{"formula": "Ag8Zn2In", "sg": "C2/m", "xc": "r2SCAN meta-GGA", "bulk modulus B [GPa]": 99}
{"formula": "LiUPuS4", "sg": "Imma, No. 74", "xc": "r2SCAN+rVV10", "first-neighbor distance r(Li–S) [Å]": 2.57, "first-neighbor distance r(U–S) [Å]": 2.70, "first-neighbor distance r(Pu–S) [Å]": 2.78}